## Mo2Ni6Sb2O17 (R32, rhombohedral)
r²SCANh results
energy of formation: -1.67 eV/atom